Calculated properties

## InGaAlAs3 (P3m1)
PBE results
formation energy: -0.3 eV/atom

## iridium nickel silicide (IrNi<sub>3</sub>Si<sub>4</sub>) (Pm)
SevenNet-0 (machine-learned potential) results
bulk modulus: 175 GPa

## PbRbI<sub>2</sub>Br (P4/mmm), external pressure of 3 GPa
GW (G0W0@PBE) results
calculated band gap: 1.6 eV

## Sn<sub>3</sub>GeSi<sub>8</sub> (Cm), uniaxially strained by -2% along [010]
PET-OMAD-S (machine-learned potential) results
volume: 23 Å³/atom

## ZrSnS4 (P2/m), +2% uniaxial strain along [001]
r²SCAN+rVV10 results
calculated band gap: 0.0 eV

## ordered W<sub>0.25</sub>Mo<sub>0.75</sub>S<sub>2</sub> (P-6m2)
PBE+D3(BJ) results
electron effective mass: 0.58 m_e

## Ag4BN2Cl (P4/mmm)
PBEsol results
formation energy: 0.2 eV/atom

## strontium iron vanadium oxide (Sr<sub>2</sub>FeVO<sub>6</sub>) (P4/mmm)
PBE results
density of states within about 0.2 eV of the Fermi level: 0.271 states/eV per atom
spin polarisation near the Fermi level: -33.17 %
largest spin moment on one atom: 2.632 μB

## ordered NiGe<sub>0.25</sub>Si<sub>0.75</sub> (R3), +2.4% biaxial strain in (0001), no Poisson relaxation
PBEsol results
density of states within about 0.2 eV of the Fermi level: 0.380 states/eV per atom
energy relative to the unstrained cell: 15.66 meV/atom
mean in-plane stress, positive in tension: 8.738 GPa

## Ga2AlP3 (P-3m1)
PBE results
density of states within about 0.2 eV of the Fermi level: 0.494 states/eV per atom

## Mo4SSeTe6, 2D slab, +1.5% biaxial strain in its plane
PBEsol results
mean distance to the nearest neighbour: 2.617 Å
height between the outermost atoms: 10.31 Å
shortest distance from Te to its first shell of neighbours: 2.675 Å
longest distance from Te to its first shell of neighbours: 2.829 Å

## wurtzite indium antimonide (P6<sub>3</sub>mc), biaxially strained by +1% in the (11-20) plane
LDA results
lowest optical phonon at the zone centre (negative if imaginary): 31.19 cm⁻¹